Simulation summary

Task: estimate the DFT-r2SCAN result for A15 SnV3 (without spin polarization).
Answer: density 7.50 g/cm3, cohesive energy of the solid 4.42 eV atom⁻¹ and density of states at the Fermi level 1.42 per eV per atom

Q: What does r2SCAN+rVV10 give for cubic perovskite RbSnBr3 (space group Pm-3m)?
A: The heat of formation is -1.27 eV atom⁻¹.

Task: estimate the r2SCAN+rVV10 result for Re2NbSb (space group Fm-3m).
Answer: heat of formation 0.16 eV atom⁻¹

Q: What does DFT-PBE give for cesium bismuthide (space group P6_3/mmc)?
A: The average volume per atom is 61.0 Å³ per atom.

Q: What does r2SCAN+rVV10 give for RbCaO3H3 (space group R3c)?
A: The heat of formation is -1.80 eV atom⁻¹.

Task: estimate the DFT-r2SCAN result for CoNi4B5 (space group Cmcm).
Answer: net magnetic moment μ 0.00 Bohr magnetons per atom

Q: What does DFT-PBE give for Fe3Sb2S4 (space group P2_1/c)?
A: The modulus of elasticity in shear is 84 GPa and the Young's modulus is 202 GPa.

Q: What does DFT-HSE06 give for CrRbF4 (space group C2/c)?
A: The lowering of the HSE06 energy gap when all spins are set parallel is 0.62 eV and the HSE06 band gap in the ferromagnetic state is 4.40 eV.

Task: estimate the r2SCAN+rVV10 result for alpha-sodium iridate.
Answer: heat of formation -1.40 eV atom⁻¹

Task: estimate the DFT-r2SCAN result for Na2CuAlAs2 (space group P-4m2).
Answer: electronic part of the relative permittivity at the r²SCAN level 9.03

Q: What does r2SCAN+rVV10 give for lead dioxide (space group P-3m1)?
A: The B_0 is 63 GPa.
In experiments on PbO2 (P42/mnm), the bulk modulus is 170 GPa.

Q: What does DFT-r2SCAN give for GdBC (space group Cmmm)?
A: The maximum on-site magnetic moment is 6.94 μB, the saturation magnetization is 1.47 T, the absolute value of the spin polarization at E_F is 8 % and the energetic preference for ferromagnetism over the lowest-lying alternative ordering is 0.0 meV per magnetic atom.

Task: estimate the r2SCANh result for Ac2Mg3P4 (space group P3m1).
Answer: heat of formation -1.24 eV atom⁻¹

Q: What does r2SCAN+rVV10 give for Sc2CaI6 (space group P312)?
A: The heat of formation is -1.45 eV atom⁻¹.

Q: What does DFT-r2SCAN give for Hf2EuSrO6 (space group Cmmm)?
A: The heat of formation is -3.61 eV atom⁻¹.

Task: estimate the DFT-PBE result for CdPt2Sm2 (space group P4/mbm).
Answer: density 11.43 g/cm3, signed distance to the hull of all other phases (positive above) 5 meV/atom and density of states at the Fermi level 0.73 per eV per atom

Q: What does DFT-PBE give for Cs6Cu2F9 (space group Cm)?
A: The average volume per atom is 26.0 Å³ per atom.

Q: What does DFT-r2SCAN give for ZnCrAsSe (space group P3m1)?
A: The average volume per atom is 19.8 Å³ per atom.

Q: What does DFT-PBE give for SnPdMn2 (space group F-43m)?
A: The net magnetic moment μ is 0.11 Bohr magnetons per atom.

Task: estimate the DFT-r2SCAN result for Cs2ThI3Cl3 (space group R3).
Answer: average volume per atom 45.4 Å³ per atom

Q: What does DFT-r2SCAN give for Li2NaP (space group Fm-3m)?
A: The density is 1.87 g/cm3, the signed distance to the hull of all other phases (positive above) is 27 meV/atom and the cohesive energy of the solid is 2.57 eV atom⁻¹.

Q: What does r2SCAN+rVV10 give for AgRaF6 (space group P-1)?
A: The energy required to liberate one F2 molecule is 1.37 eV per molecule and the weight fraction released as F2 in the first step is 4.2 %.

Task: estimate the DFT-r2SCAN result for W2BaRb2O8 (space group R-3m).
Answer: net magnetic moment μ 0.00 Bohr magnetons per atom

Task: estimate the r2SCAN+rVV10 result for CrCsH2F2 (space group R3m) (remark: the magnetic order is undecided).
Answer: maximum on-site magnetic moment 2.18 μB and saturation magnetization 0.10 T

Task: estimate the DFT-r2SCAN result for Ti3MgCN3 (space group Pm-3m).
Answer: heat of formation -1.54 eV atom⁻¹

Q: What does DFT-r2SCAN give for CuBS2 (space group Pna2_1)?
A: The density is 4.08 g/cm3, the signed distance to the hull of all other phases (positive above) is -12 meV/atom and the cohesive energy of the solid is 4.43 eV atom⁻¹.

Q: What does r2SCAN+rVV10 give for lithium metathiogermanate (space group Cmc2_1)?
A: The B_0 is 39 GPa.

Task: estimate the r2SCAN+rVV10 result for CeNaCs2I6 (space group Fm-3m).
Answer: density 4.25 g/cm3, signed distance to the hull of all other phases (positive above) 21 meV/atom and cohesive energy of the solid 3.25 eV atom⁻¹

Task: estimate the DFT-r2SCAN result for HfMgF6 (space group R-3).
Answer: net magnetic moment μ 0.00 Bohr magnetons per atom

Q: What does r2SCAN+D4 give for C3O3N3Cl3 (space group C2/c)?
A: The density is 2.05 g/cm3 and the signed distance to the hull of all other phases (positive above) is 307 meV/atom.

Q: What does DFT-r2SCAN give for OsReGd (space group Cmcm)?
A: The calculated band-gap energy is 0.00 eV.

Task: estimate the DFT-PBE result for bismuth arsenide (space group Fm-3m).
Answer: average volume per atom 27.4 Å³ per atom